Compound  Space group  Theory  Volume per atom [Å^3/atom]
In3GaSb4  I-42m  r2SCAN+rVV10  33
Hf2ZrGe2  P4/mbm  r2SCAN  19
Ra2Cu3O5  Cmmm  r2SCAN+U  16
AuSbF6  R-3  r2SCAN  16